Calculated properties

1. Ru substituting for Al at the Σ5 (210)[001] symmetric tilt grain boundary in RuAl with the CsCl structure, distance to GB plane 2.7 Å, Al substituted, Γ = 1/1.19 nm⁻² (antisite atoms): r2SCAN (remark: not checked against measurements) E_seg vs. substitutional solute in bulk RuAl (E_seg < 0: segregation favored) 0.05 eV